Relaxed structures from a DFT study of interstitial H near the interface of SiO2 on Si0.75Ge0.25(110) strained to Si

They can include metastable forms and reference structures, such as a clean host or a free molecule. Learned potentials proposed many of the starting structures, and made any amorphous part.

A periodic cell (Ge24H7O73Si128, charge -1), relaxed in r2SCAN:
232
Lattice="10.8886 0 0 0 11.5491 0 -0.1192 0.8476 31.2664" pbc="T T T"
Si 1.51 4.104 0.544
Si 1.494 0.329 0.617
Si 7.937 2.166 0.63
Si 7.97 6.083 0.629
Si 2.864 6.045 0.676
Si 1.463 7.906 0.653
Si 2.728 9.888 0.703
Si 6.633 0.221 0.85
Si 2.9 2.209 0.77
Si 6.684 4.139 0.833
Si 6.715 8.041 0.839
Si 8.077 9.942 0.805
Si 9.498 2.207 2.447
Si 0.009 0.31 2.503
Si 0.023 4.125 2.454
Si 9.498 6.028 2.461
Ge 0.017 7.956 2.57
Si 9.543 9.931 2.618
Si 4.029 6.053 2.709
Si 3.989 9.91 2.692
Si 5.347 0.254 2.778
Si 4.042 2.186 2.786
Ge 5.402 4.127 2.806
Ge 5.397 8 2.789
Si 1.238 0.276 4.545
Si 8.166 2.197 4.457
Si 1.285 4.162 4.493
Si 8.2 6.042 4.49
Si 6.784 0.297 4.613
Si 2.67 6.049 4.602
Si 1.299 7.946 4.61
Ge 2.645 9.905 4.635
Ge 8.184 9.912 4.598
Ge 2.618 2.203 4.652
Si 6.855 4.128 4.655
Si 6.83 7.95 4.665
Si 10.844 0.256 6.507
Ge 9.44 2.172 6.487
Ge 10.862 4.144 6.493
Si 4.089 6.048 6.5
Si 9.491 6.084 6.465
Si 10.847 7.981 6.54
Si 5.466 0.256 6.565
Ge 4.084 2.209 6.598
Si 5.48 4.148 6.562
Si 5.443 7.975 6.565
Si 4.088 9.897 6.558
Si 9.508 9.897 6.578
Ge 8.118 6.059 8.424
Ge 1.357 0.259 8.457
Si 6.786 0.264 8.506
Si 2.705 2.22 8.539
Si 8.123 2.189 8.503
Si 1.349 4.116 8.467
Si 6.77 4.103 8.512
Ge 2.708 6.068 8.453
Si 1.314 7.996 8.464
Si 6.748 8.007 8.528
Si 2.729 9.857 8.485
Si 8.142 9.901 8.498
Si 9.587 2.189 10.35
Si 0.031 4.1 10.407
Si 4.046 6.101 10.42
Ge 9.54 6.052 10.404
Si 0.006 8.017 10.434
Si 9.512 9.908 10.418
Si 0.006 11.806 10.436
Si 4.018 2.203 10.473
Ge 5.388 4.156 10.464
Si 5.415 7.989 10.476
Si 4.005 9.851 10.46
Ge 5.38 11.788 10.451
H 7.01 2.182 10.617
Si 7.907 2.192 11.971
Si 2.675 2.186 12.396
Si 1.32 4.106 12.373
Si 6.742 4.146 12.426
Ge 2.668 6.07 12.361
Ge 8.133 6.059 12.399
Si 1.294 8.018 12.417
Si 6.743 7.991 12.429
Si 2.697 9.892 12.424
Ge 8.161 9.891 12.398
Si 1.344 11.8 12.379
Si 6.736 11.781 12.416
Ge 9.392 2.224 14.076
Si 4.055 2.172 14.307
Si -0.031 4.105 14.294
Ge 4.092 6.073 14.342
Si 9.536 6.052 14.314
Ge -0.03 11.838 14.342
Si 5.41 11.816 14.346
Si 5.417 4.082 14.353
Si -0.041 7.981 14.364
Si 5.425 8.034 14.394
Si 4.022 9.914 14.397
Si 9.495 9.88 14.38
Si 1.438 4.099 16.141
Ge 8.23 2.196 16.215
Ge 8.072 6.05 16.198
Si 2.763 2.169 16.26
Si 6.746 4.078 16.279
Si 2.714 6.033 16.27
Si 8.075 9.916 16.258
Si 6.764 11.844 16.266
Si 1.333 11.851 16.32
Ge 1.299 7.972 16.369
Si 6.694 8.021 16.386
Si 2.695 9.925 16.377
Si 0.18 4.192 18.064
Si 9.508 5.938 18.056
Si 4.102 2.183 18.211
Si 9.653 2.325 18.157
Si 5.44 4.107 18.24
Si 4.031 5.989 18.202
Si 9.404 9.977 18.168
Si 5.448 11.804 18.212
Si 10.651 7.977 18.251
Si -0.039 11.817 18.255
Si 5.284 7.948 18.356
Si 3.998 9.978 18.371
H 3.184 2.171 19.392
O 8.611 2.748 19.374
O 8.593 5.504 19.37
O 1.037 4.341 19.49
O 6.372 4.11 19.616
O 3.104 5.99 19.57
O 8.514 10.112 19.561
O 0.85 11.59 19.631
O 6.41 11.739 19.557
O 6.099 7.683 19.794
O 3.126 10.273 19.76
Si 7.956 4.122 19.932
Si 1.904 5.344 20.425
Si 0.273 7.93 20.526
Si 7.416 10.868 20.464
Si 1.771 10.651 20.576
O 1.007 6.554 21.014
O 1.074 9.259 21.01
H 9.845 7.966 21.193
Si 6.107 8.197 21.317
O 6.651 9.721 21.32
O 8.277 4.11 21.497
O 8.085 11.898 21.519
O 2.495 4.518 21.675
O 4.626 8.225 21.995
O 1.973 11.466 21.953
O 6.979 7.217 22.296
O 3.108 2.11 22.599
O 4.955 3.997 22.579
Si 3.359 3.701 22.736
Si 8.732 4.603 22.941
Si 7.702 0.843 23.007
O 6.604 2.02 23.013
O 9.187 6.166 23.008
Si 2.093 0.983 23.155
O 9.98 3.732 23.46
Si 8.1 7.279 23.479
O 0.715 1.693 23.634
Si 6.088 3.427 23.602
Si 4.447 8.343 23.6
O 8.419 8.872 23.657
O 9.034 1.291 23.78
O 7.378 4.382 23.828
O 7.023 11.175 23.794
O 3.204 9.282 23.98
Si 10.22 2.299 24.177
O 4.124 6.869 24.213
O 5.819 8.933 24.246
O 2.937 4.071 24.269
Si 7.23 9.717 24.409
O 2.686 11.782 24.471
H 0.378 9.205 24.789
O 0.785 10.072 24.834
O 5.345 3.286 25.047
O 7.827 6.855 25.043
Si 2.384 10.269 24.97
Si 3.896 3.811 25.558
Si 3.613 6.708 25.746
O 10.139 2.541 25.787
O 2.01 6.973 25.843
O 7.594 9.922 25.972
O 10.294 7.169 26.11
O 9.084 4.892 26.331
O 4.002 5.244 26.316
Si 8.815 6.487 26.276
O 3.261 2.693 26.517
O 2.863 10.025 26.505
H 6.685 12.263 26.481
O 4.377 7.854 26.579
Si 0.808 7.044 26.921
Si 9.47 3.447 26.951
Si 6.773 10.897 26.993
O 5.307 10.288 27.184
Si 4.072 9.281 27.281
O 8.13 2.808 27.612
O 8.145 7.051 27.63
O 1.375 1.318 27.787
Si 2.652 2.289 27.946
O 0.878 5.76 27.872
O 1.012 8.31 27.889
O 10.477 3.592 28.214
O 7.481 10.888 28.446
O 9.868 12.04 28.544
O 2.178 3.639 28.713
O 9.686 9.439 28.706
O 3.743 1.493 28.841
Si 0.795 4.472 28.822
O 3.854 8.893 28.841
O 7.382 4.962 28.906
Si 7.453 3.364 28.98
Si 7.429 6.561 28.988
Si 0.541 12.135 28.959
O 5.928 2.851 29.06
O 5.922 7.158 29.07
Si 0.36 9.192 29.058
O 1.116 10.626 29.119
Si 8.937 10.824 29.093
Si 4.769 7.999 29.846
Si 4.805 2.074 29.913
O 8.307 2.92 30.295
O 8.32 6.989 30.284
O 0.664 1.343 30.386
O 0.554 4.883 30.366
O 0.48 8.524 30.521
O 3.786 6.989 30.647
O 8.868 10.917 30.698
O 5.528 0.915 30.774
H 3.551 10.752 30.827
O 4.001 3.061 30.91
O 5.521 9.013 30.852
H 5.598 5.035 30.976

A periodic cell (Ge24H7O73Si128, net moment 1 μB), relaxed in r2SCAN:
232
Lattice="10.8886 0 0 0 11.5491 0 -0.1192 0.8476 31.2664" pbc="T T T"
Si 1.498 4.102 0.535
Si 1.48 0.325 0.602
Si 7.918 2.159 0.591
Si 7.946 6.071 0.622
Si 1.445 7.904 0.639
Si 2.848 6.044 0.664
Si 2.711 9.883 0.685
Si 6.617 0.214 0.827
Si 2.888 2.205 0.756
Si 6.66 4.129 0.812
Si 6.7 8.034 0.834
Si 8.06 9.935 0.792
Si 9.484 2.204 2.389
Si 0.005 4.122 2.439
Si 9.476 6.022 2.449
Si 10.878 0.304 2.486
Ge 10.875 7.952 2.548
Si 9.521 9.929 2.606
Si 4.01 6.051 2.697
Si 3.97 9.903 2.676
Si 5.33 0.244 2.757
Si 4.028 2.179 2.774
Ge 5.381 4.124 2.786
Ge 5.381 7.996 2.784
Si 8.14 2.194 4.379
Si 1.218 0.27 4.53
Si 1.266 4.158 4.478
Si 8.186 6.042 4.479
Si 6.769 0.287 4.59
Ge 2.594 2.197 4.633
Si 6.839 4.13 4.632
Si 2.634 6.056 4.577
Si 1.261 7.943 4.583
Ge 2.612 9.89 4.609
Ge 8.172 9.903 4.59
Si 6.81 7.945 4.662
Ge 9.458 2.169 6.36
Si 5.412 0.235 6.516
Si 10.837 0.242 6.504
Si 5.424 4.167 6.51
Ge 10.855 4.15 6.491
Si 4.041 6.06 6.476
Si 9.486 6.088 6.452
Si 10.855 7.977 6.544
Si 4.044 9.883 6.532
Ge 4.061 2.208 6.574
Si 5.421 7.971 6.562
Si 9.502 9.887 6.569
Si 7.868 2.187 8.097
Si 6.709 4.151 8.443
Ge 8.129 6.06 8.418
Si 6.727 11.762 8.443
Ge 1.34 0.274 8.468
Si 2.705 2.22 8.529
Si 1.333 4.102 8.478
Ge 2.714 6.05 8.472
Si 1.333 7.996 8.476
Si 6.749 8.005 8.517
Si 2.734 9.875 8.497
Si 8.153 9.899 8.495
H 8.885 2.18 9.373
Si 4.087 6.086 10.431
Ge 9.548 6.063 10.403
Si 0.027 8.021 10.44
Si 9.521 9.904 10.421
Ge 5.416 11.82 10.447
Si 4.018 2.202 10.466
Si 0.066 4.139 10.461
Ge 5.427 4.119 10.459
Si 5.442 7.989 10.478
Si 4.046 9.864 10.469
Si 0.047 11.77 10.493
Si 9.754 2.189 10.764
Si 2.706 2.187 12.41
Si 8.145 2.193 12.427
Si 1.376 4.125 12.394
Si 6.801 4.101 12.415
Ge 2.726 6.082 12.385
Ge 8.155 6.058 12.398
Si 1.331 8.021 12.417
Si 6.761 7.996 12.44
Si 2.758 9.88 12.448
Ge 8.183 9.899 12.4
Si 1.405 11.78 12.404
Si 6.794 11.831 12.406
Si 4.086 2.174 14.316
Ge 9.544 2.218 14.336
Si 5.454 4.076 14.341
Si 0.033 4.156 14.319
Si 9.553 6.066 14.324
Si 5.447 11.826 14.337
Ge 4.144 6.08 14.36
Si -0.003 7.982 14.368
Si 5.476 8.036 14.424
Si 4.075 9.91 14.419
Si 9.511 9.867 14.391
Ge 0.043 11.78 14.372
Si 1.483 4.104 16.175
Ge 8.113 6.052 16.223
Si 2.801 2.169 16.272
Ge 8.222 2.192 16.349
Si 6.767 4.093 16.282
Si 2.756 6.038 16.282
Si 8.114 9.914 16.283
Si 6.78 11.826 16.273
Ge 1.331 7.974 16.38
Si 6.737 8.02 16.414
Si 2.739 9.922 16.397
Si 1.379 11.847 16.359
Si 0.22 4.196 18.096
Si 9.55 5.941 18.081
Si 4.133 2.181 18.225
Si 9.695 2.329 18.241
Si 5.463 4.109 18.245
Si 4.06 5.995 18.221
Si 9.441 9.975 18.196
Si 5.472 11.797 18.226
Si 10.695 7.978 18.274
Si -0.003 11.815 18.292
Si 5.322 7.945 18.378
Si 4.03 9.97 18.401
H 3.209 2.171 19.399
O 8.629 5.511 19.387
O 8.694 2.764 19.48
O 1.081 4.343 19.511
O 6.463 11.746 19.544
O 6.418 4.095 19.595
O 3.125 6.013 19.577
O 8.546 10.104 19.582
O 0.893 11.585 19.654
O 6.129 7.673 19.812
O 3.158 10.261 19.783
Si 7.987 4.14 19.973
Si 1.943 5.351 20.449
Si 7.444 10.868 20.479
Si 0.306 7.93 20.557
Si 1.809 10.648 20.609
O 1.036 6.552 21.038
O 1.105 9.259 21.037
H 9.869 7.964 21.204
Si 6.126 8.198 21.337
O 6.655 9.728 21.316
O 8.231 4.178 21.542
O 8.105 11.9 21.53
O 2.552 4.524 21.683
O 4.642 8.22 22.003
O 2.015 11.473 21.972
O 7.008 7.226 22.308
O 3.151 2.116 22.608
O 5 4.006 22.608
Si 3.404 3.707 22.756
Si 7.731 0.845 23.024
O 6.645 2.033 23.034
Si 8.745 4.619 22.986
O 9.21 6.179 23.055
Si 2.131 0.996 23.173
O 9.999 3.727 23.442
Si 8.116 7.295 23.504
O 0.752 1.71 23.64
Si 6.121 3.428 23.642
Si 4.456 8.346 23.61
O 8.433 8.888 23.676
O 9.076 1.276 23.781
O 7.038 11.183 23.805
O 7.41 4.378 23.896
O 3.211 9.287 23.98
Si 10.248 2.302 24.177
O 4.133 6.871 24.221
O 5.829 8.941 24.247
O 2.961 4.077 24.279
Si 7.237 9.726 24.426
O 2.715 11.79 24.485
H 0.362 9.243 24.814
O 0.791 10.101 24.808
Si 2.39 10.275 24.969
O 5.358 3.275 25.074
O 7.818 6.875 25.062
Si 3.909 3.812 25.576
O 10.151 2.557 25.782
Si 3.62 6.707 25.754
O 2.015 6.965 25.849
O 7.587 9.93 25.991
O 10.295 7.182 26.11
O 9.091 4.905 26.327
O 4.017 5.247 26.329
Si 8.818 6.498 26.284
H 6.679 0.723 26.497
O 3.252 2.698 26.524
O 2.846 10.018 26.508
O 4.379 7.859 26.584
Si 9.465 3.455 26.941
Si 0.808 7.044 26.92
Si 6.758 10.904 27.006
O 5.288 10.301 27.186
Si 4.062 9.285 27.283
O 8.113 2.816 27.58
O 8.15 7.054 27.641
O 1.351 1.32 27.777
Si 2.63 2.288 27.943
O 0.864 5.761 27.874
O 1.012 8.311 27.888
O 10.456 3.592 28.218
O 7.458 10.884 28.464
O 9.845 12.039 28.541
O 2.158 3.634 28.719
O 9.673 9.437 28.694
O 3.711 1.482 28.842
Si 0.777 4.471 28.82
O 3.841 8.897 28.843
Si 7.426 3.361 28.945
O 7.35 4.96 28.892
Si 0.52 12.136 28.949
O 5.903 2.84 29.031
Si 7.416 6.558 28.984
Si 0.347 9.192 29.048
O 5.915 7.166 29.071
O 1.098 10.628 29.118
Si 8.922 10.818 29.091
Si 4.754 7.999 29.842
Si 4.787 2.066 29.896
O 8.279 2.909 30.26
O 8.308 6.971 30.286
O 0.644 1.344 30.379
O 0.534 4.882 30.366
O 0.461 8.521 30.512
O 3.772 6.984 30.64
O 8.868 10.901 30.7
O 5.512 0.907 30.756
H 3.54 10.745 30.815
O 3.995 3.055 30.905
O 5.496 9.01 30.86
H 5.57 5.032 30.959

A periodic cell (Ge24H7O73Si128, charge +1), relaxed in r2SCAN:
232
Lattice="10.8886 0 0 0 11.5491 0 -0.1192 0.8476 31.2664" pbc="T T T"
Si 1.51 4.102 0.529
Si 1.494 0.328 0.598
Si 7.931 2.163 0.615
Si 7.966 6.081 0.617
Si 1.464 7.905 0.635
Si 2.863 6.043 0.662
Si 2.726 9.887 0.684
Si 6.633 0.217 0.838
Si 2.9 2.208 0.755
Si 6.683 4.138 0.819
Si 6.714 8.04 0.827
Si 8.076 9.939 0.788
Si 9.496 2.206 2.436
Si 0.02 4.123 2.438
Si 9.498 6.027 2.447
Si 0.005 0.307 2.487
Ge 0.015 7.956 2.554
Si 9.542 9.929 2.603
Si 4.03 6.052 2.696
Si 3.988 9.909 2.674
Si 5.347 0.251 2.768
Si 4.045 2.184 2.773
Ge 5.401 4.125 2.793
Ge 5.394 7.999 2.777
Si 8.159 2.196 4.442
Si 1.238 0.274 4.522
Si 1.287 4.163 4.469
Si 8.202 6.045 4.472
Si 6.785 0.292 4.601
Ge 2.612 2.202 4.629
Si 6.855 4.132 4.641
Si 2.664 6.054 4.582
Si 1.296 7.948 4.591
Si 6.827 7.946 4.65
Ge 2.643 9.904 4.616
Ge 8.182 9.906 4.581
Si 9.493 6.092 6.446
Si 10.839 0.24 6.484
Si 5.457 0.26 6.544
Ge 9.476 2.18 6.45
Ge -0.019 4.161 6.471
Si 5.453 4.155 6.527
Si 4.071 6.051 6.483
Si -0.025 7.98 6.534
Si 5.44 7.968 6.548
Si 4.093 9.893 6.533
Ge 4.071 2.21 6.576
Si 9.508 9.884 6.559
Ge 1.393 0.255 8.402
Si 8.072 2.209 8.393
Ge 8.121 6.072 8.403
Si 6.777 0.26 8.486
Si 2.711 2.232 8.529
Si 1.331 4.109 8.455
Si 6.74 4.134 8.473
Ge 2.721 6.05 8.462
Si 1.335 7.99 8.461
Si 6.741 8.01 8.512
Si 2.766 9.847 8.478
Si 8.144 9.901 8.473
Si 9.254 2.513 10.384
Si 0.016 4.156 10.405
Si 4.067 6.09 10.427
Ge 9.516 6.086 10.396
Si 0.036 7.999 10.433
Si 9.476 9.831 10.414
Si 0.2 11.497 10.436
Ge 5.399 11.815 10.442
Si 4.013 2.204 10.465
Ge 5.408 4.134 10.459
Si 5.435 7.984 10.475
Si 4.041 9.856 10.466
H 10.174 1.235 10.555
Si 2.687 2.189 12.396
Si 8.07 2.232 12.384
Si 1.315 4.096 12.369
Si 6.737 4.139 12.44
Ge 2.682 6.057 12.361
Ge 8.133 6.068 12.402
Si 1.309 8.007 12.423
Si 6.736 8.002 12.441
Si 2.751 9.857 12.442
Ge 8.16 9.909 12.408
Si 1.409 11.768 12.427
Si 6.762 11.837 12.399
Si 4.051 2.173 14.318
Ge 9.527 2.225 14.265
Si 0.009 4.16 14.314
Si 9.527 6.067 14.324
Si 5.419 11.828 14.334
Si 5.403 4.086 14.366
Ge 4.086 6.076 14.355
Si -0.025 7.979 14.372
Si 5.437 8.027 14.415
Si 4.05 9.91 14.42
Si 9.484 9.859 14.392
Ge 0.007 11.775 14.365
Si 1.454 4.101 16.173
Ge 8.082 6.05 16.218
Si 2.773 2.169 16.276
Ge 8.203 2.192 16.285
Si 6.738 4.091 16.29
Si 2.718 6.042 16.287
Si 8.077 9.909 16.277
Si 6.756 11.829 16.265
Ge 1.299 7.977 16.388
Si 6.699 8.013 16.407
Si 2.708 9.923 16.395
Si 1.349 11.851 16.353
Si 0.189 4.195 18.096
Si 9.518 5.94 18.078
Si 4.108 2.179 18.231
Si 9.666 2.327 18.201
Si 4.03 5.995 18.224
Si 9.408 9.968 18.19
Si 5.453 11.801 18.225
Si 5.436 4.11 18.263
Si 10.662 7.976 18.278
Si -0.038 11.81 18.284
Si 5.292 7.946 18.382
Si 4.006 9.975 18.397
H 3.176 2.162 19.398
O 8.609 2.755 19.391
O 8.585 5.507 19.369
O 1.053 4.338 19.505
O 6.444 11.745 19.537
O 6.375 4.109 19.623
O 3.09 6.009 19.571
O 8.518 10.102 19.572
O 0.862 11.579 19.639
O 6.107 7.678 19.805
O 3.133 10.274 19.77
Si 7.956 4.13 19.96
Si 1.913 5.344 20.452
Si 7.423 10.869 20.479
Si 0.28 7.929 20.562
Si 1.783 10.651 20.604
O 1.002 6.546 21.032
O 1.089 9.255 21.024
H 9.841 7.974 21.203
Si 6.109 8.197 21.336
O 6.634 9.729 21.309
O 8.285 4.129 21.512
O 8.093 11.903 21.519
O 2.526 4.519 21.681
O 4.625 8.218 21.998
O 1.988 11.476 21.962
O 6.995 7.222 22.297
O 3.132 2.112 22.597
O 4.979 4.002 22.59
Si 3.385 3.701 22.752
Si 7.72 0.848 23.017
O 6.63 2.031 23.015
Si 8.749 4.612 22.965
O 9.2 6.176 23.018
Si 2.116 0.993 23.171
O 9.998 3.736 23.46
Si 8.11 7.287 23.491
O 0.739 1.706 23.639
Si 6.107 3.43 23.619
Si 4.447 8.344 23.608
O 8.423 8.881 23.662
O 9.062 1.288 23.77
O 7.396 4.386 23.847
O 7.035 11.18 23.795
O 3.201 9.282 23.979
Si 10.24 2.302 24.18
O 4.132 6.868 24.218
O 5.823 8.94 24.237
O 2.954 4.069 24.279
Si 7.232 9.724 24.417
O 2.708 11.784 24.476
H 0.354 9.243 24.845
O 0.786 10.099 24.819
O 7.83 6.861 25.049
Si 2.386 10.272 24.972
O 5.36 3.282 25.059
Si 3.912 3.812 25.571
O 10.147 2.542 25.788
Si 3.624 6.707 25.753
O 2.02 6.968 25.849
O 7.585 9.927 25.981
O 10.302 7.171 26.11
O 9.09 4.893 26.328
O 4.019 5.245 26.326
Si 8.824 6.488 26.277
H 6.681 0.723 26.489
O 3.27 2.695 26.527
O 2.853 10.018 26.508
O 4.386 7.858 26.581
Si 9.474 3.447 26.947
Si 0.815 7.041 26.92
Si 6.763 10.904 26.999
O 5.296 10.299 27.194
Si 4.069 9.283 27.281
O 8.131 2.81 27.606
O 8.154 7.047 27.633
O 1.374 1.316 27.783
Si 2.65 2.287 27.946
O 0.881 5.761 27.877
O 1.015 8.309 27.889
O 10.474 3.589 28.217
O 7.471 10.889 28.455
O 9.862 12.04 28.538
O 2.175 3.632 28.726
O 9.681 9.436 28.702
O 3.734 1.487 28.85
Si 0.793 4.468 28.817
O 3.848 8.89 28.843
O 7.379 4.96 28.922
Si 0.536 12.134 28.949
Si 7.455 3.36 28.971
Si 7.433 6.559 28.983
Si 0.355 9.191 29.05
O 5.934 2.841 29.063
O 5.929 7.16 29.076
O 1.109 10.626 29.129
Si 8.933 10.823 29.084
Si 4.767 7.997 29.837
Si 4.805 2.068 29.907
O 8.309 2.914 30.293
O 8.325 6.987 30.285
O 0.655 1.344 30.381
O 0.547 4.88 30.366
O 0.472 8.521 30.518
O 3.791 6.982 30.646
O 8.875 10.915 30.696
O 5.519 0.907 30.778
H 3.561 10.75 30.819
O 4.013 3.059 30.915
O 5.508 9.01 30.858
H 5.582 5.037 30.977

A periodic cell (Ge24H7O73Si128, charge +1), relaxed in r2SCAN:
232
Lattice="10.8886 0 0 0 11.5491 0 -0.1192 0.8476 31.2664" pbc="T T T"
Si 1.511 4.103 0.528
Si 1.494 0.329 0.595
Si 7.932 2.165 0.613
Si 7.968 6.082 0.615
Si 1.465 7.906 0.633
Si 2.863 6.044 0.66
Si 2.726 9.888 0.68
Si 6.634 0.218 0.834
Si 2.9 2.209 0.752
Si 6.684 4.139 0.818
Si 6.715 8.041 0.824
Si 8.077 9.94 0.786
Si 9.497 2.207 2.434
Si 0.021 4.125 2.437
Si 9.499 6.029 2.445
Si 0.006 0.308 2.484
Ge 0.018 7.956 2.552
Si 9.544 9.929 2.6
Si 4.03 6.054 2.693
Si 3.989 9.91 2.669
Si 5.346 0.253 2.762
Si 4.046 2.187 2.768
Ge 5.402 4.128 2.79
Ge 5.395 8.001 2.774
Si 8.159 2.198 4.44
Si 1.24 0.275 4.518
Si 1.286 4.164 4.469
Si 8.202 6.048 4.47
Si 6.784 0.294 4.594
Ge 2.613 2.204 4.625
Si 6.858 4.134 4.637
Si 2.668 6.051 4.583
Si 1.301 7.948 4.589
Si 6.827 7.95 4.647
Ge 2.644 9.906 4.611
Ge 8.183 9.909 4.577
Si 9.498 6.094 6.44
Si 10.85 0.249 6.483
Si 5.454 0.261 6.534
Ge 9.468 2.175 6.452
Si 5.471 4.146 6.534
Ge -0.022 4.156 6.472
Si 4.082 6.046 6.483
Si 5.437 7.973 6.544
Si 10.859 7.987 6.526
Si 4.085 9.897 6.533
Ge 4.075 2.212 6.569
Si 9.509 9.896 6.554
Ge 1.365 0.262 8.429
Si 8.122 2.185 8.437
Ge 2.703 6.063 8.442
Ge 8.123 6.075 8.396
Si 6.789 0.264 8.462
Si 2.7 2.229 8.509
Si 1.328 4.114 8.46
Si 6.788 4.111 8.466
Si 1.327 8.006 8.455
Si 6.745 8.014 8.502
Si 2.746 9.87 8.47
Si 8.147 9.901 8.474
Si 9.549 2.155 10.316
Si -0.007 4.092 10.403
Ge 5.371 4.14 10.39
Si 4.048 6.116 10.404
Ge 9.535 6.062 10.372
Si 0.017 8.017 10.42
Si 9.512 9.898 10.39
Si 0.009 11.786 10.402
Ge 5.396 11.823 10.408
Si 3.993 2.2 10.456
Si 5.428 8.002 10.457
Si 4.025 9.869 10.451
Si 8.353 1.901 12.309
H 7.705 3.343 12.343
Si 1.319 4.107 12.345
Ge 2.67 6.075 12.343
Si 2.672 2.19 12.391
Si 6.554 4.42 12.42
Ge 8.155 6.163 12.379
Si 1.299 8.027 12.402
Si 6.722 8.056 12.428
Si 2.712 9.899 12.411
Ge 8.18 9.924 12.378
Si 1.349 11.801 12.354
Si 6.719 11.811 12.392
Si 4.036 2.17 14.307
Ge 9.576 2.189 14.31
Si 0.012 4.161 14.288
Ge 4.069 6.102 14.34
Si 9.521 6.067 14.322
Si 5.409 11.835 14.344
Si 5.373 4.089 14.401
Si -0.027 7.982 14.358
Si 5.426 8.052 14.402
Si 4.02 9.927 14.394
Si 9.483 9.866 14.382
Ge 0.056 11.748 14.369
Si 1.447 4.107 16.161
Ge 8.078 6.068 16.213
Si 2.771 2.175 16.275
Ge 8.194 2.19 16.285
Si 6.749 4.103 16.292
Si 2.711 6.048 16.282
Si 8.08 9.913 16.269
Si 6.751 11.826 16.268
Ge 1.292 7.984 16.38
Si 6.688 8.028 16.398
Si 2.718 9.92 16.395
Si 1.366 11.843 16.366
Si 0.185 4.202 18.086
Si 9.515 5.949 18.073
Si 4.107 2.186 18.228
Si 9.665 2.331 18.198
Si 4.029 6.001 18.217
Si 9.406 9.972 18.185
Si 5.449 11.804 18.228
Si 5.435 4.115 18.261
Si 10.661 7.981 18.274
Si -0.038 11.812 18.284
Si 5.293 7.95 18.383
Si 4.008 9.974 18.399
H 3.175 2.172 19.395
O 8.607 2.761 19.384
O 8.583 5.512 19.363
O 1.05 4.342 19.495
O 6.442 11.753 19.537
O 6.375 4.116 19.619
O 3.088 6.01 19.562
O 8.514 10.107 19.565
O 0.853 11.582 19.644
O 6.11 7.675 19.802
O 3.125 10.276 19.765
Si 7.956 4.137 19.957
Si 1.912 5.345 20.445
Si 7.422 10.873 20.477
Si 0.278 7.93 20.559
Si 1.778 10.653 20.604
O 1 6.546 21.025
O 1.085 9.256 21.023
H 9.838 7.972 21.196
Si 6.11 8.197 21.334
O 6.633 9.73 21.302
O 8.288 4.135 21.508
O 8.095 11.904 21.516
O 2.525 4.518 21.671
O 4.626 8.218 21.994
O 1.987 11.476 21.961
O 6.998 7.224 22.293
O 3.13 2.113 22.591
O 4.978 4.002 22.582
Si 3.384 3.702 22.746
Si 7.72 0.85 23.015
O 6.631 2.034 23.009
Si 8.749 4.615 22.963
O 9.201 6.178 23.016
Si 2.115 0.995 23.169
O 9.996 3.736 23.457
Si 8.111 7.29 23.489
O 0.738 1.709 23.635
Si 6.106 3.432 23.614
Si 4.447 8.346 23.604
O 8.424 8.884 23.658
O 9.062 1.288 23.769
O 7.393 4.39 23.84
O 7.032 11.181 23.788
O 3.204 9.288 23.974
Si 10.239 2.303 24.18
O 4.13 6.87 24.212
O 5.825 8.939 24.231
O 2.953 4.072 24.271
Si 7.232 9.726 24.414
O 2.708 11.787 24.474
O 0.787 10.102 24.813
H 0.352 9.248 24.861
O 7.831 6.863 25.047
Si 2.387 10.274 24.97
O 5.357 3.284 25.051
Si 3.909 3.813 25.565
Si 3.623 6.709 25.748
O 10.148 2.544 25.786
O 2.019 6.971 25.844
O 7.586 9.93 25.977
O 10.302 7.173 26.106
O 9.09 4.895 26.324
O 4.017 5.247 26.32
Si 8.825 6.489 26.276
H 6.681 0.724 26.485
O 3.267 2.696 26.52
O 2.853 10.018 26.504
O 4.387 7.86 26.575
Si 9.473 3.449 26.945
Si 0.815 7.043 26.917
Si 6.764 10.906 26.996
O 5.296 10.3 27.188
Si 4.07 9.284 27.278
O 8.131 2.811 27.602
O 8.155 7.05 27.63
O 1.374 1.317 27.778
Si 2.65 2.289 27.942
O 0.881 5.762 27.873
O 1.015 8.312 27.885
O 10.474 3.591 28.214
O 7.471 10.89 28.452
O 9.862 12.042 28.534
O 2.175 3.634 28.72
O 9.681 9.438 28.697
O 3.736 1.489 28.843
Si 0.794 4.471 28.815
O 3.85 8.89 28.839
O 7.381 4.961 28.916
Si 0.536 12.136 28.945
Si 7.455 3.362 28.969
Si 7.434 6.56 28.981
Si 0.355 9.193 29.048
O 5.933 2.844 29.058
O 5.929 7.161 29.072
O 1.109 10.627 29.124
Si 8.933 10.824 29.082
Si 4.768 7.997 29.835
Si 4.806 2.07 29.903
O 8.309 2.916 30.29
O 8.326 6.988 30.282
O 0.656 1.346 30.377
O 0.548 4.882 30.363
O 0.472 8.523 30.514
O 3.791 6.983 30.643
O 8.876 10.916 30.692
O 5.522 0.909 30.772
H 3.56 10.752 30.814
O 4.011 3.06 30.909
O 5.51 9.011 30.853
H 5.584 5.037 30.974
